DFT results

| compound | symmetry | case | functional | remark | result | measured |
|---|---|---|---|---|---|---|
| MgCu₂SiSSe₃ | Cm | (010)-oriented surface, 7.9 Å slab | hybrid DFT (HSE06) | - | avg. NN distance rNN 2.268 Å; slab thickness d between the centres of the outermost atoms 8.204 Å; separation of the closest pair of atoms 2.164 Å | - |
| HfPd₉Zn₂ | P4/mmm | Cu(Pd) (site 3 of 4), 1-in-18 replacement | DFT (r2SCAN) | - | ΔE_sub 0.0 eV | - |
| Sc₃RuPd₂ | P4/mmm | (110)-oriented surface, 9.1 Å slab | r²SCAN-L | - | WF 3.9 eV | - |
| Bi5SbTe8S | Cm | - | rev-vdW-DF2 | - | cell volume per atom 34 Å^3/atom | - |
| InSn₃ | - | film, in (0001) orientation,, thickness ≈ 11 Å | DFT-PBEsol | doubtful | density of states within about 0.2 eV of the Fermi energy 0.505 states/eV per atom | - |
| IrRh₂NiAl₄ | R-3m | Ni(Ir)⁰, calculated in a cell of 32 atoms | DFT (r2SCAN) | - | density of states within about 0.4 eV of the Fermi energy 0.474 states/eV per atom | - |
| Ti₂NbVO₈ | Imm2 | (100)-oriented surface, 9.8 Å slab | MS-B86bl | - | density of states within about 0.2 eV of the Fermi energy 0.175 states/eV per atom; spin polarization near the Fermi level 95.46 %; largest atomic spin magnetic moment 2.203 Bohr magnetons | - |
| Ti₄PtZn | P4/mmm | (110)-oriented surface, 8.8 Å slab | DFT (r2SCAN) | - | E_surf 2.1 J/m² | - |
| CuHf2Bi3 | P-4m2 | Pd substituting for Cu, 1 in 4 | DFT (r2SCAN) | - | a-axis lattice constant 4.035 Å; unit-cell edge length c 8.710 Å; ⟨dNN⟩ (dopant site, 8-fold coordination) 2.955 Å; relative change in mean atomic volume 0.391 % | - |
| HfPt₂S₃Se₃ | - | N(S) (site 2 of 3) in a sheet, 1-in-9 replacement | r²SCAN+rVV10 | doubtful | electron affinity (EA) 5.4 eV | - |
| 1T-titanium disulfide | P-3m1 | - | MS1 | - | calculated largest energy gap near the Fermi level 0.283 eV; calculated occupied-unoccupied gap 0.283 eV | band gap = 0.3 eV (CdI2 type, single crystal) |
| Sr₂Sn | - | film, in (001) orientation,, thickness ≈ 10 Å | hybrid DFT (HSE06) | - | electron affinity (EA) 2.2 eV | - |
| TiMn₂Ga₅ | I4/mmm | (100)-oriented surface, 9.5 Å slab | vdW-DF-C09 | - | WF 4.4 eV | - |
| Nb3Ir | Pm-3n | Lu substituting for Ir, 25% Lu | vdW-DF2 | - | density of states within about 0.4 eV of the Fermi energy 1.015 states/eV per atom | - |
| CaMgGa₂ | Fm-3m | Mn(Mg), 1-in-8 replacement | DFT (r2SCAN) | - | a-axis lattice constant 6.942 Å; ⟨dNN⟩ (dopant site, 8-fold coordination) 2.923 Å; relative change in mean atomic volume -1.139 % | - |
| SrAuCuGe2 | I-4m2 | Sn substituting for Ge, 1 in 10 | r²SCAN+SOC | doubtful: it includes the strain energy of another functional's geometry | ΔE_sub 0.0 eV | - |
| CoNiSi | Pnma | Pd(Si), 1-in-8 replacement | DFT-PBEsol | - | a-axis lattice constant 4.887 Å; b lattice parameter 3.656 Å; unit-cell edge length c 7.165 Å; ⟨dNN⟩ (dopant site, 10-fold coordination) 2.508 Å; relative change in mean atomic volume 2.030 % | - |
| NbPtSi | Pnma | (010) surface, 3.8 Å film | r²SCAN+SOC | - | WF 4.5 eV | - |
| HfZrTaTe2Se4 | Cm | - | r²SCAN+D3(BJ) | - | formation energy per atom -1.1 eV/atom | - |
| NiO2 | P63mc | sheet, 1 layer | HSE06+BSE | - | binding energy Eb of the lowest-energy direct exciton 1.235 eV; photon energy of the first optically allowed exciton resonance 2.511 eV | - |
| Bi₆MoO₁₂ | R-3 | P(O) (next to 2 Bi), 1-in-24 replacement | r²SCAN+rVV10 | doubtful: it includes the strain energy of another functional's geometry | ΔE_sub 5.5 eV | - |
| TlAu₃O₆ | C2/m | 2D sheet, 1 layer thick | HSE06+D3 | - | calculated minimum direct band gap 3.663 eV | - |
| Fr₂PdH₆ | Fm-3m | (110)-oriented surface, 6.4 Å slab | PET-MAD-S 1.6 (machine-learned potential) | - | E_surf 0.1 J/m² | - |
| HfZr₂N | R-3m | (11-20)-oriented surface, 8.0 Å slab | PET-OMat-S (machine-learned potential) | - | E_surf 1.8 J/m² | - |